Calculated properties

## Cs2TaAt6 (I4/mmm)
r2SCAN+rVV10 results
sizes of spin moments (with spin-orbit coupling, Ta): 0.69 μB

## Rb2Sn2SeS2 (C2/m)
r2SCAN+rVV10 results
field gradient Vzz (Se): 37.4 ×10²¹ V/m²
field gradient's asymmetry (Se): 0.26
field gradient Vzz (S): -7.09 ×10²¹ V/m²
field gradient's asymmetry (S): 0.91
quadrupole coupling size (S): 11.9 MHz
highest NQR line (S): 6.72 MHz

## Y3PdN (Cmcm)
r²SCAN results
net magnetic moment: 0.1 μB/atom

## Na2PdBr5 (Cmcm)
r2SCAN+rVV10 results
formation energy: -1.0 eV/atom

## NiP4O12 (C2/c)
r2SCAN+U results
other spins edge below the valence band top: 0.37 eV
other spins edge above the conduction band bottom: 0.47 eV

## IrBr2F2 (Cmmm)
HSE06 results
sizes of the largest moments within atomic spheres (Ir): 0.41 μB

## AgTeAt (C2/m)
r2SCAN+rVV10 results
electron density of states mass: 0.52 m_e
effective density of conduction states at 300 K: 9.5e+18 per cm³
distance to the next conduction band: 0.94 eV
hole mass: 0.98 m_e
hole density of states mass: 3.2 m_e
effective density of valence states at 300 K: 1.4e+20 per cm³

## Pd3Zn3Al (R-3m)
r²SCAN results
plasma frequency: 4.92 eV
rms Fermi velocity: 7.29 ×10⁵ m/s
resistivity times mean free path: 15.5 ×10⁻¹⁶ Ω m²
lowest plasma frequency: 4.84 eV
highest plasma frequency: 5.08 eV
resistivity times mean free path along best axis: 15.0 ×10⁻¹⁶ Ω m²

## CaCo(PO4)2 (C2/m)
r2SCAN+U results
elastic constant (C46): 11.8 GPa

## Zr2ON2 (P1)
r²SCAN results
calculated least direct gap: 2.20 eV

## Ti3MoRh2 (P4/mmm)
r²SCAN results
calculated band gap: 0.0 eV

## MgMnVF6 (P42nm)
r2SCAN+U results
site moments (Mn): 4.25 μB
site moments (V): -2.28 μB

## Nb5Mo4Au (P4/mmm)
r²SCAN results
mean Bader basin volume (Nb): 15.0 Å³
mean Bader basin volume (Mo): 18.3 Å³
mean Bader basin volume (Au): 21.6 Å³

## Hf2Zn3In (Fmmm)
r²SCAN results
formation energy: -0.2 eV/atom

## Tl2IF (Pnma)
r2SCAN+rVV10 results
energy above hull: 2 meV/atom
cohesive energy: 3.07 eV/atom
density: 7.82 g/cm³
formation energy with spin-orbit coupling: -1.218 eV/atom

## PrMnSi (P4/nmm)
r²SCAN results
remark: 4f moments left out
log moment slope with log volume: 0.55
hydrostatic bulk modulus: 72.2 GPa

## AgCuF6 (R-3)
r2SCAN shifted to the HSE06 gap results
refractive index at long wavelengths: 2.25
electronic permittivity: 5.05
refractive index at 589 nm: 2.53
birefringence at long wavelengths: 0.086
birefringence at 589 nm: 0.118
onset of direct absorption at 1 per μm: 3.11 eV

## MnSb2F12 (P-1)
r2SCAN+U+rVV10 results
shear modulus: 13.7 GPa
Young's modulus: 33.9 GPa
Poisson ratio: 0.23
density: 4.37 g/cm³
hydrostatic bulk modulus: 20.7 GPa
universal anisotropy index: 0.85

## Ta2MoB6 (P6/mmm)
r²SCAN results
permittivity at 633 nm (ε1): -14
permittivity at 633 nm (ε2): 20

## CeNiIn (P-62m)
r²SCAN results
plasma frequency: 1.84 eV
rms Fermi velocity: 1.32 ×10⁵ m/s
resistivity times mean free path: 24.3 ×10⁻¹⁶ Ω m²
lowest plasma frequency: 0.97 eV
highest plasma frequency: 2.89 eV
resistivity times mean free path along best axis: 10.9 ×10⁻¹⁶ Ω m²

## La2NiBeI (P-6m2)
r2SCAN+rVV10 results
site moments (Ni): 0.08 μB

## C6H24Ba2N2NiO24 (P-1)
r2SCAN+U+rVV10 results
hole mass within layers: 10 m_e
hole density of states mass: 6.2 m_e
effective density of valence states at 300 K: 3.9e+20 per cm³
distance to the next valence band of its spin: 0.30 eV
distance to the valence top of the other spin: 0.56 eV

## Nb3WTe7Se (R3m)
r2SCAN+rVV10 results
sizes of spin moments (with spin-orbit coupling, Nb): 0.49 μB
net spin moment (with spin-orbit coupling): 0.76 μB per formula unit

## Sr6MgW4O18 (P1)
r2SCAN with spin–orbit coupling results
valence spin splitting: 13 meV
conduction split off energy: 0.20 eV
conduction spin splitting: 19 meV
conduction spin splitting coefficient α: 0.10 eV Å